Computed values

With r2SCAN+rVV10, we obtain for the band of the Si-O stretch of OH bonded to Hf and Si (mixed with the torsion of OH bonded to Si; 2 modes per cell) at the reacting site before the step Hf-O-H* + Hf(NMe2)4 → Hf-O-Hf(NMe2)3* + HNMe2 (earlier: HfCl4 binds at O-H and loses Cl as HCl, then H2O replaces the grafted group's Cl with OH, releasing HCl (three times)) on α-cristobalite SiO2(101) with 4.9 single silanols per nm² (1.6 nm² cell) a mean internuclear distance r of the bonds taking part in the stretch of 1.668 Å, a Cartesian spring constant between the bonded atoms along the internuclear axis of 19.9 eV/Å² and a contribution of the assigned motion to the band of 48 %.